Calculated properties

Compound, Space group, System, Theory, Disordering temperature by a learned potential's cluster expansion [K], Temperature of full disorder by a learned potential's cluster expansion [K], Share of antisites at 1000 K by a learned potential's cluster expansion [%], Ordering energy by a learned potential's cluster expansion [meV per atom]
Sc2SbAs, R-3m, pair: As Sb, "PET-MAD, in a cluster expansion on structures that the potential relaxed and DFT didn't", 300, 330, 50, 11